Calculated properties

Q: What does r2SCAN, harmonic give for Pa3Ir3Sb4 in I-43d (element: Sb)?
A: The single-axis r.m.s. atomic displacement √⟨u²⟩ of Sb at T = 298 K (r2SCAN meta-GGA) is 0.071 Å.

Task: estimate the r2SCAN, harmonic result for RuSb2Te in P21/c (element: Sb).
Answer: single-axis r.m.s. atomic displacement √⟨u²⟩ of Sb at T = 298 K (r2SCAN meta-GGA) 0.073 Å

Q: What does r2SCAN, harmonic give for TaK₂SbO₆ in Imma (element: Sb)?
A: The single-axis r.m.s. atomic displacement √⟨u²⟩ of Sb at T = 298 K (r2SCAN meta-GGA) is 0.052 Å.

Task: estimate the r2SCAN, harmonic result for Ca₃NaSbO₆ in R3̄c (element: Sb).
Answer: single-axis r.m.s. atomic displacement √⟨u²⟩ of Sb at T = 298 K (r2SCAN meta-GGA) 0.056 Å